crystal  symmetry  functional  plasma frequency [eV]  rms Fermi velocity [×10⁵ m/s]  resistivity times mean free path [×10⁻¹⁶ Ω m²]  lowest plasma frequency [eV]  highest plasma frequency [eV]  resistivity times mean free path along best axis [×10⁻¹⁶ Ω m²]
Sn2CoSc  Cmcm  DFT (r2SCAN)  3.22  4.35  22.2  2.64  3.54  19.6
Zn3AuCu4  Pmma  DFT (r2SCAN)  7.31  9.97  9.58  7.04  7.46  9.07
α-Pd3Mg  -  DFT (r2SCAN)  4.02  3.02  12.8  2.98  4.45  11.0
C20H20F6O4PS8  P-1  r2SCAN+rVV10  0.79  2.07  168  0.01  1.26  65.0
CuPd6Rh  P4/mmm  DFT (r2SCAN)  4.93  3.87  10.0  4.14  5.28  8.71
PtSmGe  Pnma  DFT (r2SCAN)  3.72  4.77  18.2  3.11  4.59  11.9
Zn8Ni  I4/mmm  DFT (r2SCAN)  7.82  12.1  10.3  7.47  8.47  9.20
BaAg2Sn2  P4/nmm  DFT (r2SCAN)  4.92  7.55  15.8  3.81  5.38  13.1
Cd2PdMg6  P-62m  DFT (r2SCAN)  5.94  9.29  13.8  5.59  6.10  13.3
BiAg5Pd6  Immm  DFT (r2SCAN)  4.78  7.26  16.5  4.25  5.59  12.6
Al2Au7Cu2  C2/m  DFT (r2SCAN)  6.19  9.23  12.3  5.50  6.65  11.0
BiPd2LaSb  P4/nmm  DFT (r2SCAN)  3.60  4.70  20.2  3.14  3.81  17.5